Calculated properties

| formula | space group | case | functional | remark | result |
|---|---|---|---|---|---|
| HfZrSi2O8 | I-4m2 | - | AM05 | - | calculated widest gap near the Fermi level 4.469 eV; calculated gap between filled and empty levels 4.469 eV |
| NbTa3N4O4 | Cm | neutral N vacancy (V_N) (next to 2 Ta), supercell size: 36 atoms | DFT (PBEsol) | - | calculated widest gap near the Fermi level 1.428 eV; calculated gap between filled and empty levels 0.000 eV |
| Ga6PAs5 | P3m1 | - | hybrid DFT (HSE06) | - | calculated widest gap near the Fermi level 1.463 eV; calculated gap between filled and empty levels 1.463 eV |
| YScInN3 | I4mm | neutral N vacancy (next to 1 In, 4 Sc and 1 Y), 30-atom cell | r2SCAN+rVV10 | - | calculated widest gap near the Fermi level 0.873 eV; calculated gap between filled and empty levels 0.000 eV |
| SnTi2Ba3O9 | Cmm2 | N incorporated on the O sublattice (N_O) (next to 2 Sn), 11.1% N substitution | DFT (PBE) | doubtful: the cell's symmetry or starting geometry may have kept it from a lower structure | calculated widest gap near the Fermi level 1.648 eV; calculated gap between filled and empty levels 0.000 eV |
| WMoO6 | P4mm | neutral W-on-Mo antisite, 32-atom cell | HSE06@PBE | - | calculated widest gap near the Fermi level 1.895 eV; calculated gap between filled and empty levels 1.895 eV |
| poitevinite (H2CuSO5) | - | - | r2SCAN0 | doubtful | calculated widest gap near the Fermi level 5.378 eV |
| Li2Cu2SeTe | P4mm | neutral Te-on-Se antisite, 24-atom cell | rSCAN | - | calculated widest gap near the Fermi level 1.029 eV; calculated gap between filled and empty levels 1.029 eV |
| Sc2PCl2I | - | Br substituting for I in a sheet, 1 in 4 | hybrid DFT (HSE06) | - | calculated widest gap near the Fermi level 1.789 eV; calculated gap between filled and empty levels 1.789 eV |
| NbTaY2O8 | C2 | - | DFT (PBE) | - | calculated widest gap near the Fermi level 3.641 eV; calculated gap between filled and empty levels 3.641 eV |
| Zn4GeSiO8 | P3m1 | - | PBEsol+U | - | calculated widest gap near the Fermi level 2.175 eV; calculated gap between filled and empty levels 2.175 eV |
| K2PtF6 (potassium hexafluoroplatinate(IV)) | P-3m1 | O incorporated on the F sublattice (O_F), 16.7% O substitution | HSE06@PBE | doubtful | calculated widest gap near the Fermi level 2.225 eV |
| GeSiO4 | Cmmm | - | mBJ | - | calculated widest gap near the Fermi level 4.673 eV; calculated gap between filled and empty levels 4.673 eV |
| Cd3SSe2 | Cm | - | DFT (r2SCAN) | - | calculated widest gap near the Fermi level 1.207 eV; calculated gap between filled and empty levels 1.207 eV |
| Mo2WTe6 | P3m1 | - | DFT (PBE) | - | calculated widest gap near the Fermi level 0.786 eV; calculated gap between filled and empty levels 0.786 eV |
| Hf3Zr3N8 | Imm2 | neutral Zr vacancy (V_Zr) (6-fold site), supercell size: 28 atoms | BLYP | - | calculated widest gap near the Fermi level 0.783 eV; calculated gap between filled and empty levels 0.000 eV |